At the N12 level, MgZnPN3 [Cm] (1 + 1 superlattice) shows an average high-frequency dielectric constant of 4.614 and an orientationally averaged refractive index in the long-wavelength limit of 2.148.
At the r2SCAN+D4 level, ordered KBr$_{0.5}$Cl$_{0.5}$ [P4/mmm, tetragonal] (superlattice, 1/1 stacking) shows an average high-frequency dielectric constant of 2.356, an orientationally averaged refractive index in the long-wavelength limit of 1.535 and a birefringence Δn (n$_{e}$ − n$_{o}$) of -0.002.
According to r2SCAN+D3(BJ), Ag$_{2}$AlGaO$_{4}$ [R$\bar{3}$m, rhombohedral] (superlattice, 1/1 stacking) has an average high-frequency dielectric constant of 5.450 and an orientationally averaged refractive index in the long-wavelength limit of 2.334.
At the SG4 level, MgP$_{2}$ [I4$_{1}$22, tetragonal] (remark: doubtful) shows an average high-frequency dielectric constant of 9.343 and an orientationally averaged refractive index in the long-wavelength limit of 3.057.
At the PBEsol level, ordered Sr$_{0.5}$Ca$_{0.5}$O [R$\bar{3}$m, rhombohedral] (superlattice, 1/1 stacking) shows an average high-frequency dielectric constant of 3.894, an orientationally averaged refractive index in the long-wavelength limit of 1.973 and a birefringence Δn (n$_{e}$ − n$_{o}$) of 0.002.